Calculated properties

compound, space group, system, theory, remark, valence band maximum below the vacuum level [eV]
MgS2, Pa-3, "(001) surface, 12.1 Å film", LAK, -, 5.95
F6 Pd1 Sr1, R3̄m, "(112̄0) surface plane, d_slab = 3.6 Å", r²SCAN, -, 8.61
Hg1 Sb2, I4₁/amd, "(110) surface plane, d_slab = 8.2 Å", rMS-RPBEl, -, 4.19
SnSSe, F-43m, "(001) surface, 10.6 Å film", mTASK, -, 5.88
stannic selenide, R3̄m, "2D sheet, 5-layer stack", MS-PBEl, -, 6.05
Bi1 La1 O3, R3̄, "(101̄1) surface plane, d_slab = 10.2 Å", HSE, -, 6.28
Cd1 Mg1 S1 Se1, Pmn2₁, "(100) surface plane, d_slab = 4.2 Å", DFT-LDA, -, 6.36
Cu2 Na2 S4 Zr1, C2/m, "(010) surface plane, d_slab = 7.4 Å", GGA-PBEsol, -, 4.77
YBO2Se, Cmc21, "(100) surface, 11.2 Å film", TASK, -, 5.26
KZrF5, Immm, "(001) surface, 4.6 Å film", vdW-DF2, -, 9.50
Mn2GeSe4, I-42m, "(101) surface, 15.2 Å film", r²SCAN, not the ground state, 5.77
WSSe, Pmma, "sheet, 1 layer", HSE06+D3(BJ), -, 5.75